Nb2CrPd9 (space group P4/mmm)
functional: r²SCAN
mean atomic volume: 15.2 A^3/atom

CaAu4In (space group Cmmm)
functional: r²SCAN
ρλ product along the least favorable axis: 15.9 ×10⁻¹⁶ Ω m²

Fe2Co4Zn2C (space group I4/mmm, tetragonal)
functional: r²SCAN
optical reflectivity R at 450 nm: 46 %
optical reflectivity R at 550 nm: 52 %
optical reflectivity R at 633 nm: 56 %
optical reflectivity R at 650 nm: 57 %

LaAu4GaAl8 (space group I4/mmm)
functional: r²SCAN
calculated VBM–CBM gap: 0.00 eV

PtAuInTe3 (space group Cmcm, orthorhombic)
functional: r2SCAN+rVV10
average Bader volume per Pt atom: 21.4 Å^3
average Bader volume per Au atom: 23.9 Å^3
average Bader volume per In atom: 20.9 Å^3
average Bader volume per Te atom: 27.8 Å^3

Gd3SiI3 (space group I4132)
functional: r2SCAN+rVV10
bulk modulus K: 37 GPa

Ba3ScB9O18 (space group P63/m, hexagonal)
functional: r²SCAN
modulus of elasticity in shear: 34.7 GPa
modulus of elasticity in tension: 87.6 GPa
lateral contraction ratio ν: 0.26
D_calc: 3.83 g/cm^3
incompressibility K: 53.8 GPa
A_U: 2.0

BaCrCl4 (space group C2/m, monoclinic)
functional: r2SCAN+U+rVV10
net magnetic moment μ: 0.00 μ_B/atom

PdGa6 (space group Cmcm)
functional: r²SCAN
nearest-neighbour Pd–Ga distance: 2.60 Å

Rb2Pb(SeO3)2 (space group R-3m, rhombohedral)
functional: r²SCAN
DOS effective mass m_d* of the conduction band: 0.48 m_0
conduction band effective density of states N_c at 300 K: 8.2e+18 per cm³
gap to the next-higher conduction band: 0.81 eV
valence-band hole effective mass: 3.4 m_0
m_h* (DOS): 10 m_0
valence-band effective DOS at 300 K: 8.1e+20 per cm³

BSeF (space group R3m, rhombohedral)
functional: HSE
calculated VBM–CBM gap: 4.05 eV

LaFeIn5 (space group P4/mmm, tetragonal)
functional: r²SCAN
mean atomic volume: 24.4 A^3/atom